With rev-vdW-DF2, we obtain for the reaction HCHO* → HCO* + H* on Ru(10-15) (remark: not checked against measurements) a reaction energy with each species adsorbed separately of -0.52 eV.

Calculations on CHCC* → CH* + C2* on Mo(110) with RPBE//rev-vdW-DF2 (remark: not checked against measurements) yield a reaction energy with each species adsorbed separately of -0.89 eV.